{"compound": "amorphous InGaZnO4 of low density (4.75 g/cm³)", "system": "O atom (bonded to 3 In; 3.35 Å from the defect) at an O vacancy (charge +2; the missing O was bonded to 3 In; nearest metals In at 2.2 Å, In at 2.3 Å, In at 2.6 Å, Ga at 3.3 Å and Zn at 3.7 Å)", "method": "DFT (r2SCAN)", "remark": "such values missed their lab check; a learned potential made the glass; includes a lasting rearrangement of the glass", "C_Q (e²qQ/h) of ¹⁷O [MHz]": 5.88, "asymmetry η_Q of the quadrupole coupling tensor": 0.81}
{"compound": "a-SiO2 (4.1 OH/nm²)", "system": "etch step (*O)2SiF2 + HF(g) + MeOH(g) → (*O)SiF3 + *OH + CH3OH(g) (HF breaking the Si-O back bond, with MeOH as the proton's relay; once the site has reacted with 1 HF), at the Si that starts bonded to F at 1.57, F at 1.58, O at 1.60 and O at 1.61 Å, whose 1.61 Å bond breaks, 1.45 nm² cell", "method": "r2SCAN+rVV10", "remark": "one patch of a glass that a learned potential made; one site of one small amorphous model; the surface is metastable, as it has a lower form", "pre-reaction highest occupied energy level of the slab with respect to vacuum [eV]": -8.03, "lowest unoccupied level of the slab relative to the vacuum level before reaction [eV]": -1.70, "highest occupied energy level of the slab relative to vacuum after the reaction step and removal of any gaseous product [eV]": -8.17, "position of the slab's lowest empty electronic level after the step and loss of any gaseous product (vacuum level set to zero) [eV]": -1.75}